First-principles data

PuSbOSe₂ (space group P4/nmm, No. 129) / r2SCAN+rVV10 / magnetic moment on the plutonium atom 4.25 μB / magnetic moment on the antimony atom 0.03 μB / magnetic moment on the oxygen atom -0.05 μB
K₃MnSc₃Te₈ (space group R3̄m, No. 166) / r2SCAN+rVV10 / magnetic moment on the manganese atom 3.94 μB
UH₂Br₂ (space group C2/m, No. 12) / r2SCAN+rVV10 / magnetic moment on the uranium atom 1.62 μB / magnetic moment on the bromine atom -0.03 μB
Ti₃Mn₂Fe (space group P4/mmm, No. 123) / DFT-r2SCAN / magnetic moment on the manganese atom 2.01 μB / magnetic moment on the iron atom 1.47 μB
NH₄Fe(SO₄)₂·2H₂O (space group P1, No. 1) / r2SCAN+U+rVV10 / magnetic moment on the iron atom 4.05 μB
CrNi₁₄Zn (space group P4/mmm, No. 123) / DFT-r2SCAN / magnetic moment on the chromium atom -2.59 μB
SrAg₂CuF₆ (space group P2₁/c, No. 14) / DFT-r2SCAN / magnetic moment on the copper atom 0.78 μB
La₂Zn₂In (space group P4/mbm, No. 127) / DFT-r2SCAN / magnetic moment on the lanthanum atom 0.06 μB
K₄SrPu₃O₁₂ (space group Im3̄m, No. 229) / DFT-r2SCAN / magnetic moment on the plutonium atom 1.92 μB
Ti₂MnGe₂ (space group P4/mbm, No. 127) / DFT-r2SCAN / magnetic moment on the titanium atom -0.46 μB / magnetic moment on the manganese atom 3.42 μB
Fe2Rh (space group Cmmm) / DFT-r2SCAN / magnetic moment on the rhodium atom 1.01 μB
Rb₂MnS₃ (space group Cmce, No. 64) / r2SCAN+rVV10 / magnetic moment on the manganese atom 2.74 μB
HfVMn4 (space group R3m) / DFT-r2SCAN / magnetic moment on the hafnium atom -0.23 μB / magnetic moment on the vanadium atom -2.13 μB
α-Sr₂Cu(BO₃)₂ / DFT-r2SCAN / magnetic moment on the copper atom 0.66 μB
PaFe3B (space group Pm-3m) / DFT-r2SCAN / magnetic moment on the protactinium atom -0.64 μB / magnetic moment on the iron atom 1.05 μB / magnetic moment on the boron atom -0.10 μB
Cs₂LiNp₂S₆ (space group C2/m, No. 12) / r2SCAN+rVV10 / magnetic moment on the neptunium atom 2.67 μB